Simulation summary

[DD-PBE0 on HSE06 geometries] C (space group Fd-3m), Co on C's site, charge -1, spin 1, about C3v symmetry, nucleus: Co with 4 C at 1.76 Å, part of the defect and with the most spin (remark: transition-metal guests' couplings missed their lab check; the orbital term is left out, and may be large): isotropic HFC a_iso for cobalt-59 = -42.6 MHz, ⁵⁹Co dipolar hyperfine term A_dip (A∥ = A_iso + 2A_dip) = -110 MHz